We ran DFT-r2SCAN on Mg3Cd(CO3)4 (space group R32) and found that its energy above the hull (EAH) is 13 meV per atom, its E_coh per atom is 5.56 eV/atom and its crystal density is 3.53 g/cm3. When Ag5Zn2Ga4 (space group C2/m) is calculated with DFT-r2SCAN, the Ag–Ga nearest-neighbor distance is 2.68 Å and the Ag–Zn nearest-neighbor distance is 2.70 Å. When double perovskite RhCuLa2O6 is calculated with DFT-r2SCAN, the volume per atom is 12.2 Å^3/atom. When PuIBr (space group C2/m, monoclinic) is calculated with r²SCAN+rVV10, the mean Pu Bader volume is 23.9 Å^3, the mean I Bader volume is 44.5 Å^3 and the mean Br Bader volume is 35.6 Å^3.